Relaxed structures from a DFT study of Ba on Mg's site in MgZn3Se4 (P-43m)

They can include metastable forms and reference structures, such as a clean host or a free molecule. Learned potentials proposed many of the starting structures, and made any amorphous part.

A periodic cell (BaMg5Se24Zn18, charge +2), relaxed in DD-RSH-CAM with forces of up to 0.27 eV/Å left:
48
Lattice="-5.7376 -5.7376 5.7376 -5.7376 5.7376 5.7376 -5.7376 0 -11.4751" pbc="T T T"
Se -7.248 1.422 -7.182
Se -10.086 -1.52 -7.104
Zn -8.493 -2.919 -5.857
Mg -11.441 0.043 -5.722
Mg -5.764 -0.049 -5.729
Zn -8.205 2.75 -5.358
Se -7.283 -1.465 -4.278
Se -10.015 1.577 -4.305
Zn -14.044 0.47 -2.972
Zn -11.347 3.214 -3.015
Zn -5.764 -2.826 -2.885
Zn -8.652 0.049 -2.893
Zn -3.014 0.161 -2.824
Zn -5.593 2.729 -2.602
Zn -11.841 -2.531 -2.534
Se -7.232 -4.19 -1.465
Se -4.264 -1.481 -1.466
Se -10.018 -1.44 -1.471
Se -12.579 1.76 -1.55
Se -9.921 4.466 -1.514
Se -7.244 1.412 -1.374
Se -14.531 -0.841 -0.861
Zn -8.742 2.893 -0.087
Zn -8.652 -2.849 0.038
Mg -5.746 -0.104 -0.018
Mg -11.515 0.024 -0.016
Se -15.399 0.712 0.707
Se -10.091 -4.265 1.437
Se -7.274 -1.409 1.505
Se -1.612 -1.355 1.493
Se -4.358 1.432 1.504
Se -10.051 1.498 1.461
Se -7.328 4.318 1.47
Se -12.561 -1.523 1.713
Zn -6.476 2.194 2.246
Zn -14.128 -0.024 2.794
Zn -8.776 -0.042 2.898
Zn -5.912 -2.814 2.982
Zn -3.023 -0.045 2.97
Se -7.328 -4.207 4.368
Se -10.033 -1.429 4.441
Se -7.34 1.448 4.384
Ba -6.056 4.557 4.535
Mg -11.577 0.034 5.739
Zn -8.665 -2.836 5.849
Zn -8.819 2.89 5.952
Se -7.25 -1.349 7.218
Se -10.193 1.443 7.342
